DFT results

We ran r2SCAN+rVV10 on the band of the antisymmetric Si-H stretch of SiH2 bonded to I and O (one mode per cell) at the reacting site before the step O-SiH2I* + H2O → O-SiH2(OH)* + HI (earlier: SiH2I2 binds at O-H and loses I as HI) on α-cristobalite SiO2(101) with 4.9 single silanols per nm² (1.6 nm² cell) (remark: not checked against measurements) and found that its infrared band strength per cell for out-of-plane polarisation is 11 km/mol. We ran DFT (PBEsol) on the band of the Al-N stretch of NH2 bonded to Al (mixed with the motion of the slab's own bonds; 2 modes per cell) at the reacting site before the step N-H* + SiMe3(NMe2) → N-SiMe3* + HNMe2 on AlN(10-10) with all Al on-top sites singly occupied by NH$_{2}$ and all N on-top sites by H (lateral cell size 0.9 nm²) (remark: not checked against measurements; rough, from few k-points) and found that its sum of the two in-plane components of the infrared intensity per cell is 40 km/mol. When the band of the skeletal bend at CH bonded to two C (mixed with the skeletal bend at C bonded to three C; one mode per cell) at the reacting site after the step O-H* + Hf(MeCp)2Me(OMe) → O-Hf(MeCp)2(OMe)* + CH4 on hydroxylated α-Al$_{2}$O$_{3}$(0001) slab bearing 15.3 bridging OH per square nanometer of surface (lateral cell size 1.4 nm²) is calculated with DFT (PBEsol) (remark: not checked against measurements; the product may have lower forms), the infrared band strength per cell for out-of-plane polarisation is 1.6 km/mol. When the band of the antisymmetric deformation of GeH3 bonded to Si (2 modes per cell) at the reacting site after the step GeH4(g) → GeH3* + H* (at two bonded surface atoms (bare Si and bare Si)) on Si(110) with adsorbed H covering the rest of the surface (lateral cell size 1.3 nm²) is calculated with rev-vdW-DF2 (remark: not checked against measurements; the product may have lower forms), the infrared band strength per cell for out-of-plane polarisation is 2.1 km/mol.